## Ag8In2Sn (C2/m, No. 12), (100) surface, slab thickness = 14.3 Å
LDA results
remark: doubtful
average DOS within approximately ±0.2 eV of the Fermi level: 0.345 states/eV per atom

## BaRuO4F (C2/m)
PBEsol+DMFT results
long-time d-shell moment in the paramagnet (maximum over sites): 0.553 μ_B
maximum equal-time d-shell moment: 1.721 μ_B

## Y8SiSe3S4 (R-3m)
rMS-RPBEl results
average DOS within approximately ±0.4 eV of the Fermi level: 0.362 states/eV per atom

## Ge2O3 (R-3, No. 148)
r2SCAN+rVV10 results
heat of formation: -1.65 eV atom⁻¹

## Na2MnGeO4 (Pc), Fe substituting for Mn, 1 in 4
DD-r2SCANH results
remark: doubtful
calculated max. energy gap near E_F: 3.114 eV

## Rb2CuAuCl2Br4 (I4/mmm, No. 139), (100) surface, slab thickness = 7.4 Å
r2SCAN+SOC results
remark: doubtful: it includes the strain energy of another functional's geometry
surface energy per unit area: 0.14 J/m²

## Al2VO5 (Cmcm, No. 63), (001) surface, slab thickness = 4.8 Å
r2SCAN+D3(BJ)-ATM results
EA: 3.85 eV

## Cd3HgSe3S (Amm2, No. 38)
WC results
remark: doubtful: the gap is so narrow that the bands may be inverted
hole effective mass (harmonic mean over directions): 0.085 mₑ